First-principles data

1. baddeleyite (ZrO<sub>2</sub>), chlorine on the oxygen site, at the O site with 3 Zr neighbors (average distance 2.09 Å), spin moment 0 μB in the +3 charge state and 1 μB in the +2 charge state, with the +2 charge state in a metastable structure: HISS (remark: it has rearranged away from the named sites; the same atoms are lower as another defect; one charge is never the lowest (negative U); from an extrapolated curve; such values missed their lab check) reorganisation energy λ for q = +3, starting at the q = +2 equilibrium geometry 3.15 eV